DFT results

Crystal, Case, Theory, Remark, 0 K thermochemical threshold energy [eV]
gas-phase dissociative electron attachment e⁻ + SiMe(NH2)3 → SiMe(NH2)2⁻ + NH2, -, CCSD(T)//ωB97X-D3(BJ), not checked against measurements, 3.97
dissociative electron attachment to gas-phase SiHFI2 yielding SiHFI⁻ + I, -, CCSD(T)//ωB97X-D3(BJ), not checked against measurements, 0.74
the gas-phase dissociative electron attachment e⁻ + InMe(OiPr) → In(OiPr) + CH3⁻, -, ωB97M-V//ωB97X-D3(BJ), not checked against measurements, 0.62
gas-phase dissociative ionization e⁻ + AsH2(NMe2) → AsH2 + NMe2⁺ + 2 e⁻, -, ωB97M-V//ωB97X-D3(BJ), "not checked against measurements; a ground state's spin is unsure; the ion is taken intact, though it has a lower isomer", 11.07
gas-phase dissociative ionization e⁻ + TiCl3(OPh) → TiCl3⁺ + OPh + 2 e⁻, -, ωB97M-V//ωB97X-D3(BJ), not checked against measurements, 12.21
gas-phase negative ion formation via e⁻ + CF3OCF3 → CF3OCF2 + F⁻, parent molecule: bis(trifluoromethyl) ether, r²SCAN-D4//ωB97X-D3(BJ), not checked against measurements, 1.96
dissociative electron attachment to gas-phase TaHF4 yielding TaHF3⁻ + F, -, CCSD(T)//ωB97X-D3(BJ), not checked against measurements, 4.74
gas-phase dissociative electron attachment e⁻ + BMe2(SiCl3) → BMe2 + SiCl3⁻, -, CCSD(T)//ωB97X-D3(BJ), not checked against measurements, 0.96